Q: What does one-shot HSE06 on r2SCAN+rVV10 orbitals and geometries give for a freestanding HfO2 membrane with (011) faces and 3 cation layers, derived from the centrosymmetric Pbcn polymorph (indexed on a 4.9 × 5.7 × 5.2 Å cell, bare) (remark: not checked against measurements; it may have no barrier to the lower form; only metastable; the k-mesh can miss a band edge)?
A: The electron affinity (from the bulk band edge, face with the higher vacuum level) is 1.29 eV and the electron affinity (from the bulk band edge, face with the lower vacuum level) is 1.15 eV.

Q: What does one-shot HSE06 on r2SCAN+rVV10 orbitals and geometries give for a slab model of the tetragonal Hf0.5Zr0.5O2 (001) surface (P42/nmc, free-standing, 2 cation layers) (indexed on a 3.6 × 3.6 × 5.2 Å cell, Hf and Zr in alternate planes, with 2 H2O taken up on each face per 26 Å² cell) (remark: not checked against measurements; it may have no barrier to the lower form; sensitive to the arrangement of H; only metastable; the k-mesh can miss a band edge)?
A: The electron affinity (from the bulk band edge, face with the higher vacuum level) is 0.64 eV and the electron affinity (from the bulk band edge, face with the lower vacuum level) is 0.14 eV.

Task: estimate the r2SCAN+rVV10 result for an m-HfO2 (-111) slab in vacuum (P21/c, 6 cation layers) (bare, doped with 2 Sm for Hf and 1 O vacancy per 44 Å² cell, dopants in the second cation layer) (remark: not checked against measurements; includes a move of the O vacancy to the surface; the k-mesh can miss a band edge; 4f levels left out).
Answer: electron affinity (face near the dopants) 2.33 eV and theoretical band gap (counting any surface states) 4.3 eV

Task: estimate the r2SCAN+rVV10 result for an unsupported (110) slab of rutile TiO2 (space group P42/mnm) containing 4 cation layers (2×1 cell, with 1 × (3 O replaced by 2 N) on each face per 38 Å² cell) (remark: not checked against measurements; the k-mesh can miss a band edge).
Answer: electron affinity (from the bulk band edge, mean of both faces) 4.36 eV

Q: What does one-shot HSE06 on r2SCAN+rVV10 orbitals and geometries give for a suspended 6-cation-layer-thick TiO2 membrane cut parallel to the (101) plane of anatase (I41/amd) (2×1 cell, bare, doped with 2 La for Ti and 1 O vacancy per 39 Å² cell, dopants in the middle layers) (remark: not checked against measurements; one-shot gaps come out too wide in this compound; the k-mesh can miss a band edge)?
A: The electron affinity (face with the higher vacuum level) is 4.51 eV, the electron affinity (face with the lower vacuum level) is 3.87 eV and the theoretical band gap (counting any surface states) is 4.0 eV.